Crystal	Symmetry	System	measured	Theory	Remark	Result
niobium tungsten molybdenum sulfide (Nb2WMoS8)	P3m1	(0001) biaxial strain, ε = +3%	-	PBE+D3(BJ)	doubtful	electronic DOS in a window of about ±0.4 eV centered on the Fermi energy 0.364 states/eV per atom
Ti-W-Co compound TiWCo6	P4/mmm	-	-	PET-OMat-S (machine-learned potential)	-	ΔHf -0.18 eV per atom
CdSiP2	P-4m2	at 2 GPa	-	DFT (PBE)	-	lowest optical-branch frequency at the BZ center (negative for an imaginary mode) 76.30 cm^-1
Na2K2OCl2	I4/mmm	same cell size and shape as K2Na2OBr2	-	DFT (PBE)	-	theoretical direct band gap 1.079 eV
scandium gallium oxide (ScGaO3)	R32	same cell size and shape as InGaO3	-	DFT (PBE)	doubtful	directional harmonic mean hole mass ⟨1/mh*⟩⁻¹ 1.224 m₀
titanium zirconium oxide (TiZrO4)	I41/a	-	-	r2SCAN meta-GGA	doubtful: it includes the strain energy of another functional's geometry	energy difference ΔE with respect to the R-3m phase -178.7 meV atom⁻¹
ruthenium iron nitride (RuFe3N)	C2	-	-	DFT (PBE)	-	a 7.123 Å; lattice parameter b 7.364 Å; cell parameter along the c axis 4.347 Å; crystallographic density Dx 8.245 g/cm3; avg. NN distance rNN 1.902 Å; conventional-cell β 93.01 deg
scandium lutetium aluminum oxide (Sc2LuAlO6)	P-6m2	-	-	DFT-LDA	doubtful: it includes the strain energy of another functional's geometry	ΔHf -3.60 eV per atom
4H-carborundum	-	external pressure of 7.5 GPa	SiC (cubic, F-43m) at ambient pressure: smallest direct gap = 6.0 eV (300 K)	GW (G0W0 from PBEsol)	-	theoretical direct band gap 4.367 eV
indium aluminum antimonide (InAl2Sb3)	P3m1	+1% [0001] uniaxial strain	-	GW (G0W0 from PBE)	-	theoretical direct band gap 1.181 eV
C3Si	P3m1	-	-	DFT (PBE)	-	theoretical band gap 1.13 eV
Ir-Ni-Cu-Al compound IrNi5Cu2Al8	Cmmm	+1.2% [100] uniaxial strain	-	PET-OMat-S (machine-learned potential)	-	volume per atom 12.6 A^3/atom
iridium tungsten oxide (IrWO5)	Amm2	(001) biaxial strain, ε = -1.6%	-	r2SCAN meta-GGA	-	volume per atom 12.8 A^3/atom
InP (indium(III) phosphide)	P4/nmm	-	-	PBE+D3(BJ)	-	average Fermi velocity 3.851 10⁵ m/s; directionally averaged bare plasma frequency 2.899 eV; Drude ħω_p (ab-plane component) 3.308 eV; ⟨ρλ⟩ (orientational average) 34.09 10⁻¹⁶ Ω m²; ρλ perpendicular to the c-axis 29.61 10⁻¹⁶ Ω m²
gold silver indium antimonide (AuAg7InSb)	Pm	-	-	vdW-DF-C09	doubtful	theoretical band gap 0.00 eV
yttrium scandium aluminum nitride (YSc4AlN6)	P4mm	(001) biaxial strain, ε = +1%	-	DFT (PBEsol)	-	a 3.221 Å; cell parameter along the c axis 13.35 Å; crystallographic density Dx 4.555 g/cm3; avg. NN distance rNN 2.140 Å; shortest center-to-vertex distance in the Sc coordination polyhedron 2.051 Å; maximum first-shell bond length around scandium 2.278 Å
W4Se7S	Cm	-	-	PBE0@PBE	-	theoretical direct band gap 2.340 eV
SbB2N3	Fmm2	on the lattice of AlB2N3	-	DFT-LDA	-	electronic DOS in a window of about ±0.2 eV centered on the Fermi energy 0.093 states/eV per atom
V-Pt-Ni compound VPtNi	Pmmm	-	-	r2SCAN meta-GGA	doubtful: it includes the strain energy of another functional's geometry	ΔHf -0.44 eV per atom
AlGa4AsSb4	Cm	-	-	PET-MAD-S 1.6 (machine-learned potential)	-	B0 52 GPa
Ir-In-Bi compound IrInBi	F-43m	-	-	TPSS	-	ΔHf 0.01 eV per atom
tantalum tungsten molybdenum phosphide (TaWMoP3)	Amm2	-	-	PET-MAD-S 1.6 (machine-learned potential)	-	ΔHf -0.69 eV per atom
aluminum tantalum carbide (AlTaC2)	P3m1	-	-	DFT (PBE)	-	electronic DOS in a window of about ±0.2 eV centered on the Fermi energy 0.124 states/eV per atom
GeSe	-	sheet	-	DFT (PBE)	-	directional harmonic mean hole mass ⟨1/mh*⟩⁻¹ 0.287 m₀